{"compound": "MgPd7As2Te2", "space_group": "I4/mmm", "system": "substitutional Si impurity at the As site (Si_As), 1 out of 4", "method": "HSE06", "substitutional energy [eV]": 0.10}
{"compound": "TiHf4NbC6", "space_group": "P3m1", "system": "N substituting for C (site 1 of 6), 1 in 24", "method": "r²SCAN", "remark": "doubtful", "substitutional energy [eV]": -2.24}
{"compound": "SnGe6Si9", "space_group": "Pm", "system": "Ga substituting for Si (site 1 of 9), 1 in 18", "method": "r2SCAN+SOC", "substitutional energy [eV]": 0.14}
{"compound": "Ta2GaC MAX phase", "space_group": "P63/mmc", "system": "substitutional Ge impurity at the C site (Ge_C), 1 out of 8", "method": "r2SCAN+SOC", "remark": "doubtful: it includes the strain energy of another functional's geometry", "substitutional energy [eV]": 4.99}
{"compound": "HgZn3S4", "space_group": "P-43m", "system": "Ag substituting for Hg, 1 in 4", "method": "LDA", "remark": "doubtful: it includes the strain energy of another functional's geometry", "substitutional energy [eV]": 0.90}
{"compound": "InSiTe3", "space_group": "P-31m", "system": "Cd substituting for In, 1 in 6", "method": "PET-MAD-S 1.6+D3(BJ) (machine-learned potential)", "substitutional energy [eV]": 0.30}
{"compound": "sanmartinite (zinc tungstate)", "system": "substitutional As impurity at the O site (As_O) (2-fold site), 1 out of 16", "method": "WC", "remark": "doubtful: it includes the strain energy of another functional's geometry", "substitutional energy [eV]": 7.08}
{"compound": "CuInTe2", "space_group": "I-42d", "system": "Ge substituting for Cu, 1 in 8", "method": "optB88-vdW", "remark": "doubtful: it includes the strain energy of another functional's geometry", "substitutional energy [eV]": 1.21}